Simulation summary

DFT-r2SCAN gives ScMg2Pt9 intermetallic in No. 123 a calculated band gap E_g of 0.00 eV.
DFT-r2SCAN predicts that Sc6PdAu5 intermetallic in No. 65 has a calculated band gap E_g of 0.00 eV.
DFT-r2SCAN predicts that Li4AuTl3 intermetallic in No. 123 has a calculated band gap E_g of 0.00 eV.
GW (G0W0 from r2SCAN) predicts that As2Se2S in C2/m has a calculated band gap E_g of 1.13 eV. As measured, As2Se2S (amorphous) has an optical gap of 1.62 eV (298 K, glass; edge at 15% transmission, 0.178 cm thick (absorption about 8 cm-1), optical transmission).
DFT-HSE06 gives the nickel cobalt chloride Ni2CoCl6 in No. 12 a calculated band gap E_g of 4.19 eV.
DFT-HSE06 gives Sc2SnS4 in Cmcm a calculated band gap E_g of 1.22 eV.
DFT-HSE06 gives layered Na2FePO4F a calculated band gap E_g of 3.68 eV.
DFT-HSE06 predicts that barium pyroborate (Ba2B2O5) in No. 71 has a calculated band gap E_g of 4.55 eV.
DFT-HSE06 predicts that Na2YbC2O6F in No. 15 has a calculated band gap E_g of 4.14 eV.
DFT-HSE06 gives dysprosium oxide (Dy2O3) in No. 167 (remark: 4f levels left out) a calculated band gap E_g of 5.81 eV. Experimentally, Dy2O3 (Ia-3) has a band gap of 5.0 eV.
DFT-HSE06 gives the thallium gallium bromide TlGaBr4 in No. 14 a calculated band gap E_g of 4.61 eV.
DFT-r2SCAN gives Ca5Ni2As in I4/mcm a calculated band gap E_g of 0.00 eV.
DFT-HSE06 gives Ca3Si2N2 in No. 11 a calculated band gap E_g of 0.00 eV.
DFT-HSE06 predicts that PuOTe in No. 129 has a calculated band gap E_g of 0.00 eV.
DFT-HSE06 gives Cs4K2Cd2O in C2/m a calculated band gap E_g of 0.00 eV.
DFT-HSE06 gives the barium tungsten nitride Ba2WN3 in No. 2 a calculated band gap E_g of 1.28 eV.
DFT-HSE06 gives KMg3PdAs3O12 in No. 15 a calculated band gap E_g of 3.22 eV.
DFT-r2SCAN predicts that the yttrium molybdenum aluminum carbide Y4Mo2Al3C3 in No. 15 has a calculated band gap E_g of 0.00 eV.
DFT-HSE06 predicts that SnGaBrCl2 in No. 11 has a calculated band gap E_g of 3.50 eV.
DFT-r2SCAN predicts that Mg4AuGa intermetallic in No. 166 has a calculated band gap E_g of 0.00 eV.
DFT-HSE06 predicts that the potassium beryllium manganese telluride KBeMnTe3 in No. 63 has a calculated band gap E_g of 0.00 eV.
DFT-HSE06 gives weberite-type AlZnAg2F7 a calculated band gap E_g of 3.87 eV.
DFT-r2SCAN predicts that Rh2In3 intermetallic in No. 164 has a calculated band gap E_g of 0.00 eV.
DFT-HSE06 predicts that KPb2LaCl8 in Pmmm has a calculated band gap E_g of 4.34 eV.